{"formula": "IrBe", "sg": "Pm-3m, no. 221", "xc": "RPBE", "remark": "−0.63 eV on another face", "E_ads of NH2 (RPBE) [eV]": -0.14}